a-InGaZnO$_4$ (cooling rate 270 K/ps), In atom (bonded to 6 O; 3.90 Å from the defect) at interstitial H (charge -1; as H on metal; nearest metals Ga at 1.7 Å, Zn at 1.8 Å, Zn at 2.6 Å, In at 3.0 Å and Ga at 3.1 Å) / r²SCAN (remark: not checked against measurements; a learned potential made the glass; usually not the lowest form at this charge; without the cell's charged background, about 0.2 eV higher per unit of positive charge; with the core hole its sign may differ) / initial-state In 1s core-level binding energy shift relative to the In average in the defect-free film: -0.17 eV / initial-state In 1s core-level binding energy shift relative to the same atom in the defect-free structure: 0.06 eV